Calculated properties

1. amorphous InGaZnO4 of low density (5.53 g/cm³), Zn atom (bonded to 4 O at 1.88 to 2.27 Å), defect-free, quenched sample 5: LAK on r2SCAN geometries (remark: such values missed their lab check; a learned potential made the glass) quadrupole coupling C_Q of ⁶⁷Zn 36.8 MHz